## Hf2TaS3Te3 (space group Cm, No. 8)
HSE06+D3(BJ) results
density of states within about 0.2 eV of the Fermi level: 0.312 states/eV per atom

## Sr3Pd4Sb4 (space group Immm), neutral Sr vacancy (12-fold site), 33-atom cell
hybrid DFT (HSE06) results
density of states within about 0.4 eV of the Fermi level: 0.418 states/eV per atom

## CsLiCdSe2 (space group I-4m2, No. 119)
PET-OMAD-S (machine-learned potential) results
elastic constant C44: 12.69 GPa
Poisson's ratio (Hill average): 0.243
longitudinal speed of sound in a polycrystal: 2.955 km/s
transverse speed of sound in a polycrystal: 1.722 km/s
elastic Debye temperature: 188.7 K

## Mo3SnS7Te (space group P3m1, No. 156), Sc_Mo (site 1 of 3), 1/9 substitution
PBEsol+DMFT results
largest lasting moment of a d shell in the paramagnet: 0.184 μB
largest instantaneous moment of a d shell: 1.768 μB

## CdZn3Se2Te2 (space group P3m1, No. 156)
vdW-DF3-opt1 results
formation energy: -0.45 eV/atom

## AuAsTe (space group Pnma, No. 62), V_Te^{0}, 24-atom supercell
DFT (r2SCAN) results
mean outward shift of the defect site's first shell of neighbours: 0.351 Å
largest shift of a host atom: 0.667 Å

## TiMo3S7Se (space group Pm, No. 6), V_S^{0} (site 7 of 7), 24-atom supercell
HSE06+D3(BJ) results
density of states within about 0.4 eV of the Fermi level: 0.223 states/eV per atom

## MgZn7O8 (space group I-42m), N substituting for O (next to 4 Zn), 1 in 16
r2SCAN+D3(BJ) results
remark: doubtful
theoretical widest gap near the Fermi level: 1.071 eV

## SrCaI4 (space group P2/m), sheet, 2 layers
PBEsol+D3 results
ionization energy: 6.73 eV

## SnZrNb2S8 (space group P3m1), Pb substituting for Sn, 1 in 4
HSE06+D3(BJ) results
remark: doubtful: it includes the strain energy of another functional's geometry
substitution energy: 1.83 eV

## Y2ZrN3 (space group I4/mmm), Sc substituting for Y, 1 in 10
DFT-LDA results
density of states within about 0.4 eV of the Fermi level: 0.188 states/eV per atom

## In2B2As3Sb(010) slab (space group Cm, No. 8), 5.6 Å thin film
DFT (PBEsol) results
theoretical band gap: 0.00 eV

## HfNbNiSi2 (space group C2/m), Co substituting for Ni, 1 in 6
DFT (r2SCAN) results
lattice constant a: 9.479 Å
lattice constant b: 3.826 Å
lattice constant c: 9.269 Å
mean distance from the doped site to its 4 nearest neighbours: 2.272 Å
change in volume per atom: -0.046 %

## BaPr2CuO5 (space group P4/mbm, No. 127)
DFT (PBEsol) results
density of states within about 0.4 eV of the Fermi level: 1.194 states/eV per atom
spin polarisation near the Fermi level: 91.78 %
largest spin moment on one atom: 1.587 μB

## Ag2CuAl2 (space group Imm2), (010) surface, 7.5 Å film
r2SCAN+SOC results
density of states within about 0.2 eV of the Fermi level: 0.409 states/eV per atom

## Sn2Si6C7Ge (space group R3m), neutral Sn vacancy (site 1 of 2), 48-atom cell
SCAN+rVV10 results
density of states within about 0.4 eV of the Fermi level: 0.142 states/eV per atom

## defect wurtzite HC2N3(110) slab, 3.9 Å thin film
DFT-LDA results
ionization energy: 6.73 eV

## Ba2As (space group I4/mmm, No. 139)
HSEsol results
density of states within about 0.2 eV of the Fermi level: 0.463 states/eV per atom

## Ru2CoNiAl4 (space group P4/mmm, No. 123), V_Co^{0}, relative to the pure elements, supercell of 32 atoms
DFT (r2SCAN) results
formation energy: 1.97 eV

## W5As4(110) slab (space group I4/m, No. 87), 20.3 Å thin film
rev-vdW-DF2 results
density of states within about 0.2 eV of the Fermi level: 0.475 states/eV per atom

## In2Ga4P5As (space group P3m1, No. 156)
DFT-LDA results
elastic constant C13: 41.18 GPa
elastic constant C33: 162.1 GPa
elastic constant C44: 39.77 GPa
Poisson's ratio (Hill average): 0.262
Vickers hardness (empirical estimate): 6.770 GPa

## fergusonite lanthanum niobate(110) slab (space group C2/c, No. 15), 14.6 Å thin film
TPSS results
electron affinity: 1.11 eV

## La3Cu3Al (space group P21/m, No. 11), V_Cu^{0} (9-fold site), 28-atom supercell
DFT (PBEsol) results
density of states within about 0.4 eV of the Fermi level: 0.955 states/eV per atom

## HfTe2 (hafnium ditelluride) (space group P-3m1, No. 164), V_Te^{0}, (0001)-oriented, in-plane biaxial strain of -2.4%, supercell size 27 atoms
rev-vdW-DF2 results
remark: doubtful
density of states within about 0.4 eV of the Fermi level: 0.449 states/eV per atom